First-principles data

amorphous indium zinc oxide with an atomic In:Zn ratio of 1:5, H that isn't a hydroxyl's at an O vacancy holding one H (charge 0; with one electron trapped on metals) by HSE06 on r²SCAN geometries (remark: not checked against measurements; a learned potential made the glass; such forms are almost never the stable ones; most sites may ionize in a larger cell; some sites aren't minima in HSE06; some sites have a separate and much higher structure than the next lower charge's) -> site-averaged isotropic hyperfine constant of ¹H (9 sites) 56 MHz, isotropic part of the hydrogen-1 hyperfine tensor (lowest of 9 sites) 2.0 MHz, isotropic ¹H HFCC (max. of 9 sites) 126 MHz, variability (1 SD) of the Fermi contact term of the ¹H hyperfine interaction across 9 sites 42 MHz
zircon (ZrSiO₄), defect pair of La on the Zr site and La on the Zr site, charge +2, spin 2, about C2 symmetry, nucleus: O with 1 Si at 1.60 Å, 1 Zr at 2.15 Å and 1 La at 2.46 Å, 2.4 Å from the atom with the most spin, mean of 2 alike by r²SCAN on HSE06 geometries (remark: the defect's images may have set the spin's place; in a test radical the isotropic part was over 25% off the all-electron value) -> ¹⁷O isotropic hyperfine coupling constant -3.21 MHz, anisotropic ¹⁷O hyperfine coupling constant b (A∥ = a + 2b) -5.34 MHz
hydroxylated monoclinic HfO2(-111), with 2.3 terminal OH, 2.3 bridging OH and 2.3 H2O per nm², recoil ejection of OH from the surface, recoil group: whole OH, direction: outward normal, surface attachment: 1 O-Hf bond, depth of group's O below highest atom: 0.56 Å, cell: 1.31 nm², temperature: 0 K by r²SCAN (remark: not checked against measurements) -> frozen-fragment dissociation energy for loss of neutral OH 6.04 eV
amorphous indium gallium zinc oxide with an atomic ratio of In:Ga:Zn = 1:4:1, Ga atom (bonded to 5 O; 3.98 Å from the defect) at an O vacancy holding one H (charge -1; as H on metal; the missing O was bonded to 2 Ga and 1 Zn; nearest metals Ga at 1.5 Å, Ga at 1.5 Å, Zn at 2.1 Å, Zn at 3.5 Å and Zn at 3.6 Å) by r²SCAN (remark: such values missed their lab check; a learned potential made the glass; metals trap two of the electrons, and in HSE06 such forms are almost never as stable as charge +1) -> gallium-71 quadrupolar coupling C_Q -22.7 MHz, η (EFG) 0.79